First-principles data

Compound  System  Method  Remark  Result
Al(N(CH3)2)3 adsorbed on Al/Cu-terminated θ-CuAl2(101)  -  rev-vdW-DF2  this method missed its lab check on binding energies  harmonic free energy of adsorption at 10 Pa (200 °C) -0.91 eV; harmonic free energy of adsorption at 10 Pa (300 °C) -0.61 eV; harmonic free energy of adsorption at 10 Pa (400 °C) -0.31 eV
Al(CH$_3$)$_3$ adsorbed on Al/Cu-terminated η2-CuAl(001) (axes b < c < a)  -  rev-vdW-DF2  this method missed its lab check on binding energies  harmonic free energy of adsorption at 10 Pa (200 °C) 0.16 eV; harmonic free energy of adsorption at 10 Pa (300 °C) 0.45 eV; harmonic free energy of adsorption at 10 Pa (400 °C) 0.73 eV
AlCp adsorbed on Al-terminated Ni2Al3(10-11)  -  RPBE//rev-vdW-DF2  the same calculation in rev-vdW-DF2 missed its lab check on binding energies  harmonic free energy of adsorption at 10 Pa (200 °C) -0.15 eV; harmonic free energy of adsorption at 10 Pa (300 °C) 0.09 eV; harmonic free energy of adsorption at 10 Pa (400 °C) 0.32 eV
SiCl$_2$I$_2$ on a NiSi(010) surface terminated by both Ni and Si atoms (indexed with b < a < c)  -  optB88-vdW//rev-vdW-DF2  the same calculation in rev-vdW-DF2 missed its lab check on binding energies  harmonic free energy of adsorption at 10 Pa (200 °C) 0.40 eV; harmonic free energy of adsorption at 10 Pa (300 °C) 0.65 eV; harmonic free energy of adsorption at 10 Pa (400 °C) 0.91 eV
CH3NCH2 adsorbed on Al-terminated D023-ZrAl3(110)  -  RPBE//rev-vdW-DF2  the same calculation in rev-vdW-DF2 missed its lab check on binding energies  harmonic free energy of adsorption at 10 Pa (200 °C) 0.70 eV; harmonic free energy of adsorption at 10 Pa (300 °C) 0.98 eV; harmonic free energy of adsorption at 10 Pa (400 °C) 1.26 eV
SiH$_2$I$_2$ adsorbate on a Sc/Si-terminated ScSi(010) slab (bulk axes c < a < b)  -  optB88-vdW//rev-vdW-DF2  the same calculation in rev-vdW-DF2 missed its lab check on binding energies; an adsorbate has partly split; some starts fell apart, so it may be short-lived  harmonic free energy of adsorption at 10 Pa (200 °C) -2.17 eV; harmonic free energy of adsorption at 10 Pa (300 °C) -1.92 eV; harmonic free energy of adsorption at 10 Pa (400 °C) -1.66 eV
Al(CH3)2Cl adsorbed on Rh(100)  -  rev-vdW-DF2  this method missed its lab check on binding energies; some starts fell apart, so it may be short-lived  harmonic free energy of adsorption at 10 Pa (200 °C) -0.86 eV; harmonic free energy of adsorption at 10 Pa (300 °C) -0.57 eV; harmonic free energy of adsorption at 10 Pa (400 °C) -0.30 eV
BF$_3$ on Pt(111)  -  rev-vdW-DF2  this method missed its lab check on binding energies  harmonic free energy of adsorption at 10 Pa (200 °C) 0.83 eV; harmonic free energy of adsorption at 10 Pa (300 °C) 1.03 eV; harmonic free energy of adsorption at 10 Pa (400 °C) 1.22 eV
CH$_2$CF$_2$ on Ir(100)  -  RPBE//rev-vdW-DF2  the same calculation in rev-vdW-DF2 missed its lab check on binding energies  harmonic free energy of adsorption at 10 Pa (200 °C) 0.48 eV; harmonic free energy of adsorption at 10 Pa (300 °C) 0.75 eV; harmonic free energy of adsorption at 10 Pa (400 °C) 1.00 eV
Ni(acac)2 adsorbed on Al-terminated NiAl(100)  acac: acetylacetonate  RPBE//rev-vdW-DF2  the same calculation in rev-vdW-DF2 missed its lab check on binding energies  harmonic free energy of adsorption at 10 Pa (200 °C) -2.17 eV; harmonic free energy of adsorption at 10 Pa (300 °C) -1.81 eV; harmonic free energy of adsorption at 10 Pa (400 °C) -1.45 eV
SiH2Br2 adsorbed on Si-terminated Mo5Si3(110)  -  r2SCAN+rVV10//rev-vdW-DF2  the same calculation in rev-vdW-DF2 missed its lab check on binding energies  harmonic free energy of adsorption at 10 Pa (200 °C) -0.34 eV; harmonic free energy of adsorption at 10 Pa (300 °C) -0.08 eV; harmonic free energy of adsorption at 10 Pa (400 °C) 0.17 eV
SiI$_3$CH$_2$CHCH$_2$ adsorbed on CoSi$_2$(110) exposing both Co and Si atoms  -  r2SCAN+rVV10//rev-vdW-DF2  the same calculation in rev-vdW-DF2 missed its lab check on binding energies  harmonic free energy of adsorption at 10 Pa (200 °C) -0.37 eV; harmonic free energy of adsorption at 10 Pa (300 °C) -0.03 eV; harmonic free energy of adsorption at 10 Pa (400 °C) 0.30 eV
Si-terminated HfSi(210) (lattice constants b < c < a) with adsorbed SiH$_3$Br  -  r2SCAN+rVV10//rev-vdW-DF2  the same calculation in rev-vdW-DF2 missed its lab check on binding energies; some starts fell apart, so it may be short-lived  harmonic free energy of adsorption at 10 Pa (200 °C) -0.61 eV; harmonic free energy of adsorption at 10 Pa (300 °C) -0.36 eV; harmonic free energy of adsorption at 10 Pa (400 °C) -0.11 eV
Ni(CH2CHCH2)2 adsorbed on Ni-terminated δ-Ni2Si(100) (axes b < a < c)  -  r2SCAN+rVV10//rev-vdW-DF2  the same calculation in rev-vdW-DF2 missed its lab check on binding energies  harmonic free energy of adsorption at 10 Pa (300 °C) -1.72 eV; harmonic free energy of adsorption at 10 Pa (400 °C) -1.43 eV
Mo(PhEt)2 adsorbed on Mo(111)  PhEt: ethylbenzene  optB88-vdW//rev-vdW-DF2  the same calculation in rev-vdW-DF2 missed its lab check on binding energies; an adsorbate's ring lies on the surface, and has nearly left its metal; some starts fell apart, so it may be short-lived  harmonic free energy of adsorption at 10 Pa (200 °C) -1.35 eV; harmonic free energy of adsorption at 10 Pa (300 °C) -1.06 eV; harmonic free energy of adsorption at 10 Pa (400 °C) -0.78 eV
cyclo[CH2CH2CH2CH2CH2CH2] adsorbed on Si-terminated C49-TiSi2(021) (axes a < c < b)  -  rev-vdW-DF2  this method missed its lab check on binding energies  harmonic free energy of adsorption at 10 Pa (200 °C) 0.70 eV; harmonic free energy of adsorption at 10 Pa (300 °C) 0.92 eV; harmonic free energy of adsorption at 10 Pa (400 °C) 1.13 eV